Calculated properties

| Crystal | Functional | Stretched Si-I bond length in the TS geometry (bond breaking) [Å] | ν‡ (magnitude of the imaginary frequency, fixed slab) [cm^-1] | Total net Bader charge of the adsorbed species in the TS geometry [e] | Zero-point energy correction to the forward activation energy [eV] |
|---|---|---|---|---|---|
| the reaction SiI3N(C(CH3)(NCH3))(CH3)* → SiI2N(C(CH3)(NCH3))(CH3)* + I* on Ni/Si-terminated NiSi(010) (axes b < a < c) | rev-vdW-DF2 | 2.69 | 64 | -1.24 | -0.03 |